Calculated properties

Tetrakis(ethylmethylamido)hafnium adsorbed on dehydrated amorphous SiO2 with 1.4 free OH groups per nm² and strained, exposed Si atoms (1.45 nm² supercell) was studied in transition-state theory on r2SCAN+rVV10 (remark: not checked against measurements; one patch of a glass that a learned potential made; the slab has a lower form), where its Arrhenius E_des for intact molecular desorption at 250 °C equals 3.50 eV, its log10 of the pre-exponential for desorption of the adsorbed molecule without reaction, in s⁻¹, at 250 °C equals 24.0, its log10(k_des/s⁻¹) for molecular desorption at 150 °C equals -17.7, its log10(k_des/s⁻¹) for molecular desorption at 250 °C equals -9.7, its log10(k_des/s⁻¹) for molecular desorption at 350 °C equals -4.3 and its log10(k_des/s⁻¹) for molecular desorption at 450 °C equals -0.4. Within transition-state theory on optB88-vdW//r2SCAN+rVV10, tetrakis(dimethylamido)hafnium adsorbed on a full inhibitor layer of CF3COOH (bound by CF3COOH + NH2* → C2O2F3* + NH3; 3.4 per nm²), less one molecule per cell, on amorphous Si3N4, surface groups: 4.3 NH2/nm² + 4.3 NH/nm² (1.16 nm² supercell) (remark: not checked against measurements; one patch of a glass that a learned potential made; the slab has a lower form; with estimated vibrations) is found to have an Arrhenius E_des for intact molecular desorption at 250 °C of 0.94 eV, a log10(k_des/s⁻¹) for molecular desorption at 150 °C of 7.9, a log10(k_des/s⁻¹) for molecular desorption at 250 °C of 10.0 and a log10(k_des/s⁻¹) for molecular desorption at 350 °C of 11.5. Within transition-state theory on rev-vdW-DF2//r2SCAN+rVV10, bis(ethylbenzene)molybdenum adsorbed on a full inhibitor layer of butanal (bound by butanal → C4H7O* + ½ H2; 4.0 per nm²), less one molecule per cell, on W (110), bare (1.48 nm² supercell) (remark: not checked against measurements; with estimated vibrations) is found to have an Arrhenius E_des for intact molecular desorption at 250 °C of 0.76 eV, a log10(k_des/s⁻¹) for molecular desorption at 150 °C of 9.3, a log10(k_des/s⁻¹) for molecular desorption at 250 °C of 11.1 and a log10(k_des/s⁻¹) for molecular desorption at 350 °C of 12.3. (ethylcyclopentadienyl)(pyrrolyl)ruthenium adsorbed on amorphous HfO2 with 6.7×10¹⁴ OH/cm² (1.19 nm² supercell) was studied in transition-state theory on r2SCAN+rVV10 (remark: not checked against measurements; one patch of a glass that a learned potential made), where its Arrhenius E_des for intact molecular desorption at 250 °C equals 1.77 eV, its log10 of the pre-exponential for desorption of the adsorbed molecule without reaction, in s⁻¹, at 250 °C equals 18.7, its log10(k_des/s⁻¹) for molecular desorption at 150 °C equals -2.4, its log10(k_des/s⁻¹) for molecular desorption at 250 °C equals 1.6, its log10(k_des/s⁻¹) for molecular desorption at 350 °C equals 4.4 and its log10(k_des/s⁻¹) for molecular desorption at 450 °C equals 6.3. Within transition-state theory on optB88-vdW//r2SCAN+rVV10, dicarbonyl(cyclopentadienyl)(ethyl)ruthenium adsorbed on a full inhibitor layer of bis(dimethylamino)dimethylsilane (bound by SiMe2(NMe2)2 → SiC6H17N2* + ½ H2; 1.9 per nm²), less one molecule per cell, on bare Ru(0001) (1.57 nm² cell) (remark: not checked against measurements; with estimated vibrations) is found to have an Arrhenius E_des for intact molecular desorption at 250 °C of 2.11 eV, a log10(k_des/s⁻¹) for molecular desorption at 150 °C of -5.3, a log10(k_des/s⁻¹) for molecular desorption at 250 °C of -0.4 and a log10(k_des/s⁻¹) for molecular desorption at 350 °C of 2.8.